{"formula": "PdAgSb4", "sg": "P4/mmm", "xc": "r2SCAN meta-GGA", "density of states within about 0.2 eV of the Fermi energy [states/eV per atom]": 0.406}
{"formula": "SbInPAs", "sg": "R3m", "case": "at a pressure of 1 GPa", "xc": "r2SCAN+rVV10", "density of states within about 0.2 eV of the Fermi energy [states/eV per atom]": 0.159, "mean Fermi speed [10⁵ m/s]": 4.737}